According to r2SCAN, SrLa2In6 (space group P6/mmm, No. 191) has a g(E_F) of 0.53 per eV per atom.
According to r²SCAN+rVV10, NH4CdBr3 (space group Pnma) has a ρ_calc of 4.05 g/cm^3.
At the r2SCAN level, Sr2Co2CP2 (space group C2/m, No. 12) shows a mean net atomic charge of Sr from Bader analysis of 1.39 e, a mean net atomic charge of Co from Bader analysis of 0.22 e, a mean net atomic charge of C from Bader analysis of -1.07 e and a mean net atomic charge of P from Bader analysis of -1.07 e.
According to HSE06, TlCaSBr (space group R3m, No. 160) has a computed bandgap energy of 3.07 eV.
According to r²SCAN+rVV10 shifted to the HSE06 gap, RbNiThS3 (space group Cmcm, No. 63) has a n_∞ of 2.28, an electronic contribution to the dielectric constant of 5.18, a real refractive index (589 nm) of 2.42, a birefringence in the long-wavelength limit of 0.264, a refractive-index anisotropy at 589 nm of 0.316 and a direct absorption onset at α = 1 μm⁻¹ of 2.39 eV.
At the HSE06 level, Rb2LiYCl6 (space group Fm-3m, No. 225) shows a computed direct gap E_g^dir of 6.35 eV and a computed E_g (with SOC) of 6.31 eV.
According to r2SCAN, BaB2O4 (space group Pbcn, No. 60) has a Ba 5p orbital occupancy per atom of 5.9, an occupied Ba 5p band center relative to the valence band maximum of -9.82 eV, a B 2p orbital occupancy per atom of 1.1, an occupied B 2p band center relative to the valence band maximum of -4.62 eV, an O 2p orbital occupancy per atom of 5.0 and an occupied O 2p band center relative to the valence band maximum of -2.60 eV.
At the r2SCAN level, CeCm4O10 (space group I4/mmm, No. 139) shows an on-site magnetic moment m_Ce of 0.07 μ_B.